First-principles data

compound; system; method; remark; result
K at an Ta site in a-TaB2; arithmetic mean over sites; RPBE on r²SCAN geometries; "not checked against measurements; a learned potential made the glass; some hops differ from the host atom's; only 2 sites gave a value; sites were chosen for an easy hop of the host's atom"; "defect-pair binding energy with a neighbouring V_Ta (positive: attractive, negative: repulsive) 0.41 eV; ΔQ relative to Ta self-diffusion (ΔE_m − E_b, vacancy mechanism, E_b > 0 for attraction) -1.67 eV"
In at an Ta site in a-TaB2; arithmetic mean over sites; RPBE on r²SCAN geometries; "not checked against measurements; a learned potential made the glass; sites were chosen for an easy hop of the host's atom"; defect-pair binding energy with a neighbouring V_Ta (positive: attractive, negative: repulsive) 0.48 eV
Sb on Ta's site in amorphous TaC; mean over sites; PBEsol on r²SCAN geometries; "not checked against measurements; a learned potential made the glass; sites were chosen for an easy hop of the host's atom"; defect-pair binding energy with a neighbouring V_Ta (positive: attractive, negative: repulsive) 0.76 eV